Simulation summary

r²SCAN ΔSCF on r²SCAN+rVV10 geometries predicts that an N atom (in F2N; bonded to 2 F, and to C of the surface) of reacted NF3 (split into CH3F2N (with CH3 from the slab, with no bond to the surface) and F (on Si)) on low-cristobalite SiO<sub>2</sub>(101) with surface Si–CH<sub>3</sub> species at an areal density of 4.9 nm⁻² (adsorbed at an areal density of 0.61/nm²) (remark: not checked against measurements; other products may be lower) has an initial-state part of the N 1s shift (relative to N bonded to 3 F in gaseous NF3) of -3.59 eV. BEEF-vdW on rescaled rev-vdW-DF2 geometries gives S substituting for one Pd atom at a depth of 4.5 Å in Pd(111) (remark: the same calculation in rev-vdW-DF2 missed its lab check on pure metals) a substitution energy (S taken from gaseous H2S minus H2, Pd returned to solid Pd) of 0.10 eV. r²SCAN+rVV10//rev-vdW-DF2 predicts that SiHCl* on mixed Ru/Si-terminated RuSi(110) (CsCl structure) (remark: the same calculation in rev-vdW-DF2 missed its lab check) has a formation energy (against SiH4(g), HCl(g) and H2(g)) of -1.81 eV. PBE0-D3(BJ)//ωB97X-D3(BJ) predicts that the gas-phase dissociative ionization e⁻ + InCpMe2 → InMe2⁺ + Cp + 2 e⁻ (remark: not checked against measurements) has a thermochemical threshold energy at 0 K of 8.33 eV. scalar-relativistic CCSD(T) predicts that an isolated pair of neutral Na and P atoms (lowest electronic state found, relative to the separate atoms) (remark: not checked against measurements) has an interaction energy (1.4 Å apart) of 10.27 eV, an interaction energy (1.5 Å apart) of 7.573 eV, an interaction energy (1.6 Å apart) of 5.589 eV, an interaction energy (1.8 Å apart) of 2.483 eV, an interaction energy (2 Å apart) of 0.634 eV and an interaction energy (2.2 Å apart) of -0.499 eV. transition-state theory on ωB97M-V//r²SCAN+rVV10 gives the reaction O-H* + Si2H6 → O-SiH3* + SiH4 on amorphous Al2O3 with 7.2 OH per nm² (1.11 nm² cell, gas at 10 Pa) (remark: r2SCAN+rVV10 missed its lab check on sticking probabilities; includes a surface proton's move; one patch of a glass that a learned potential made; other bonds change too; the slab has a lower form) a Arrhenius activation energy of the reaction from the adsorbed state (250 °C) of 0.97 eV and a log10 of the rate constant of the reaction from the adsorbed state in s⁻¹ (250 °C) of 2.3. PBEsol on rescaled r²SCAN geometries gives an additional B atom in a-MoN (in one cell, at the highest saddle of the easiest endless path, with nearby atoms N 2.09, Mo 2.10, Mo 2.16, Mo 2.19, Mo 2.19, Mo 2.22 Å away, without zero-point energy) (remark: not checked against measurements; for H in metallic glasses such barriers are mostly above the measured ones; a learned potential made the glass) an activation energy of permeation (per atom, from α-rhombohedral B) of 1.39 eV and an activation energy of diffusion of 1.53 eV. binary-encounter-Bethe (BEB) theory on Hartree-Fock orbitals with an ωB97M-V threshold gives gaseous GeMeI (name: iodo(methyl)germanium) (remark: not checked against measurements) a total electron-impact ionization cross section at 10 eV of 0.349 Å², a total electron-impact ionization cross section at 12 eV of 1.68 Å², a total electron-impact ionization cross section at 15 eV of 3.77 Å², a total electron-impact ionization cross section at 20 eV of 6.76 Å², a total electron-impact ionization cross section at 30 eV of 10.2 Å² and a total electron-impact ionization cross section at 50 eV of 12.2 Å². r2SCAN meta-GGA gives an O atom (neighbours Ga at 1.86 Å (which has 4 O), Ga at 1.91 Å (3 O), In at 2.13 Å (5 O); 2.87 Å from the defect) at an O vacancy (charge +1; the missing O was bonded to 2 Ga and 1 Zn; nearest metals Ga at 1.8 Å, Zn at 2.0 Å, In at 2.5 Å, Ga at 3.0 Å and Zn at 3.2 Å) in a-InGaZnO (In:Ga:Zn = 2:3:1) (remark: a learned potential made the glass; it may ionize in a larger cell; this form is never the stable one in HSE06) a net s spin on the atom (in its PAW sphere) of 0.011 electrons and a net p spin on the atom (in its PAW sphere) of 0.043 electrons. r2SCAN meta-GGA predicts that an O atom (bonded to 1 In and 3 Zn; 3.54 Å from the defect) at interstitial H (charge +1; as a hydroxyl; nearest metals Zn at 2.4 Å, In at 2.8 Å, Zn at 2.8 Å, Zn at 2.8 Å and In at 2.9 Å) in amorphous In-Zn-O with In:Zn = 1:5 (remark: such values missed their lab check; a learned potential made the glass; includes a lasting rearrangement of the glass) has a quadrupole coupling C_Q of ¹⁷O of -2.26 MHz and a field-gradient asymmetry η of 0.75. transition-state theory on rev-vdW-DF2//r²SCAN+rVV10 predicts that the reaction SiH2Cl* → SiHCl* + H* (decomposition of an adsorbed fragment; the group's H moves to a surface Si atom that is three or more bonds from its site, and its Si atom bonds to a surface Si atom that is two bonds from its site) at the two atoms of one dimer (Si-SiH2Cl and Si-Cl) on otherwise clean Si(001)-2×1 under −1.5% in-plane strain (surface supercell of 2.29 nm²) (remark: r2SCAN+rVV10 missed its lab check on barriers; a lower path may exist) has a log10 of the rate constant of crossing the barrier in s⁻¹ (400 °C) of 1.4, a log10 of the rate constant of crossing the barrier in s⁻¹ (600 °C) of 3.9, a log10 of the rate constant of crossing the barrier in s⁻¹ (800 °C) of 5.4 and a log10 of the rate constant of crossing the barrier in s⁻¹ (1000 °C) of 6.5. r²SCAN ΔSCF on r²SCAN+rVV10 geometries gives a Mo atom (bonded to 6 C) of intact adsorbed Mo(CO)6 on clean c-TaN(100) with a distorted structure (adsorbed at an areal density of 0.65/nm²) (remark: not checked against measurements; the thin slab distorts; the surface is metastable, as it has a lower form; the slab is probably too thin, so it may be 0.4 eV off; less sure for a transition metal in a compound) a core-level Mo 3d5/2 binding-energy shift (relative to Mo bonded to 6 C in gaseous hexacarbonylmolybdenum, after adding the adsorbate-free surface's work function) of -3.44 eV, an initial-state part of the Mo 3d5/2 shift (relative to Mo bonded to 6 C in gaseous hexacarbonylmolybdenum, after adding the adsorbate-free surface's work function) of -1.04 eV and a final-state (screening) part of the Mo 3d5/2 shift (relative to Mo bonded to 6 C in gaseous hexacarbonylmolybdenum, after adding the adsorbate-free surface's work function) of -2.40 eV. non-spin-polarized r²SCAN+rVV10//rev-vdW-DF2 in VASP predicts that the reaction SiH2OCH(CH3)2* → CH3CH(CH3)O* + SiH2* on C54-TiSi2(131) (remark: the same calculation in rev-vdW-DF2 missed its lab check; these minima needn't be the lowest) has a forward barrier from the local minimum just before the transition state of 0.262 eV and a reverse barrier from the local minimum just after the transition state of 0.408 eV. HSE06 on r²SCAN geometries gives an O atom (bonded to 1 In, 1 Ga and 1 Zn; 3.35 Å from the defect) at interstitial H (charge +1; as a hydroxyl; nearest metals In at 2.6 Å, Ga at 2.6 Å, In at 3.0 Å, Ga at 3.0 Å and Zn at 3.5 Å) in low-density a-InGaZnO<sub>4</sub> model with ρ = 5.53 g·cm⁻³ (remark: such values missed their lab check; a learned potential made the glass; includes a lasting rearrangement of the glass) a quadrupole coupling C_Q of ¹⁷O of 3.59 MHz. r²SCAN with semicore states gives a Ga atom (bonded to 5 O at 1.81 to 2.12 Å) in amorphous In-Ga oxide (In:Ga = 3:1) (defect-free, quenched sample 1) (remark: such values missed their lab check; a learned potential made the glass; the sign means little, as η is near 1) a quadrupole coupling C_Q of ⁷¹Ga of -21.1 MHz. r2SCAN meta-GGA predicts that an O atom (neighbours Ga at 1.89 Å (which has 5 O), In at 2.07 Å (5 O), In at 2.19 Å (5 O); 2.36 Å from the defect) at an O vacancy (charge +1; the missing O was bonded to 1 In and 2 Ga; nearest metals Ga at 1.8 Å, Ga at 1.9 Å, In at 2.0 Å, Ga at 3.0 Å and Ga at 3.3 Å) in amorphous In-Ga oxide (In:Ga = 1:2) (remark: a learned potential made the glass; this form is never the stable one in HSE06) has a net s spin on the atom (in its PAW sphere) of 0.009 electrons and a net p spin on the atom (in its PAW sphere) of 0.055 electrons.